Calculated properties

## Cu15O12(AsO4)2 in P1
DFT-r2SCAN results
density: 5.66 g cm⁻³
decomposition energy (negative if stable): 58 meV per atom
cohesive energy: 4.09 eV/atom

## FeF4 in I41/amd
r2SCAN+U results
heat of formation: -2.1 eV/atom

## VNi3P3 in P21/m
r2SCAN+rVV10 results
heat of formation: -0.6 eV/atom

## GeRuSiO6 in P42nm
DFT-r2SCAN results
heat of formation: -1.9 eV/atom

## ScGeO2(BO3) in Cc
DFT-r2SCAN results
cell volume per atom: 10 Å3/atom

## LaMnAsTe in Pmmn
r2SCAN+rVV10 results
largest local moment: 4.05 Bohr magnetons
magnetization: 0.00 T
energy gain of the FM state over the most stable alternative spin configuration: -347 meV per magnetic atom

## SrAu2S2(102) surface in I41/amd
DFT-r2SCAN results
surface energy γ: 0.5 J/m^2

## Cr3Ta7O19 in Pm
DFT-HSE06 results
calculated band-gap energy: 0.5 eV

## CuCrS2(11-20) surface in R3m
DFT-r2SCAN results
E_vac − E_VBM: 5.4 eV

## Ca3As2 in R-3c
DFT-r2SCAN results
density: 2.89 g cm⁻³
decomposition energy (negative if stable): 45 meV per atom
cohesive energy: 3.73 eV/atom
expt.: Ca3As2 (phase not stated): density = 3.031 g/cm³ (298 K)

## InRhF6 in R-3
DFT-r2SCAN results
cell volume per atom: 13 Å3/atom

## Cu2TiO4 in P-1
r2SCAN+U+rVV10 results
cell volume per atom: 10 Å3/atom

## CrSn2O6 in Pmn21
r2SCAN+U+rVV10 results
remark: the magnetic order is undecided
magnetic moment: 0.2 μB/atom

## LiCuTe in P4/nmm
an optimally tuned hybrid with spin-orbit coupling results
calculated band-gap energy: 2.1 eV

## LaGe in P21/c, non-spin-polarized
DFT-r2SCAN results
heat of formation: -0.9 eV/atom

## Ga2O2(SeO3) in P-1
r2SCAN+rVV10 results
heat of formation: -1.6 eV/atom

## ZrTiO3 in C2
r2SCAN+U results
heat of formation: -3.2 eV/atom

## SrAl2Si2O8 in P-4
DFT-HSE06 results
calculated band-gap energy: 6.8 eV

## MgNi3CoMnO7 in C2/m
DFT-HSE06 results
elastic modulus E at the HSE06 level: 232 GPa
shear modulus (HSE06): 91 GPa
B (HSE06): 172 GPa
Young's modulus E in the stiffest crystallographic direction: 269 GPa

## Mn2Sc2S5 in C2221
r2SCAN+rVV10 results
density: 3.37 g cm⁻³
decomposition energy (negative if stable): 23 meV per atom
cohesive energy: 5.12 eV/atom

## La2NiSnS6 in P21/c
r2SCAN+rVV10 results
cell volume per atom: 21 Å3/atom

## MnFe6In4AlO18 in P1
r2SCAN+U+rVV10 results
largest local moment: 3.95 Bohr magnetons
magnetization: 0.00 T
energy gain of the FM state over the most stable alternative spin configuration: -79 meV per magnetic atom

## Cu2MoO3 in P-1
DFT-r2SCAN results
cell volume per atom: 13 Å3/atom

## Cu2MgCdO4 in C2/m
DFT-r2SCAN results
magnetic moment: 0.0 μB/atom